With PBEsol, we obtain for rhombohedral Ga2InTe2 (R3m, rhombohedral) (remark: without LO-TO splitting) a top optical phonon of 146 cm⁻¹.

Calculations on CrB-type AlZr (Cmcm, orthorhombic) with r²SCAN (remark: without LO-TO splitting) yield a top optical phonon of 395 cm⁻¹.